First-principles data

r2SCAN+rVV10 run on MgTlO₆I in P312, at 12 GPa finished: mean atomic volume = 11 Å3/atom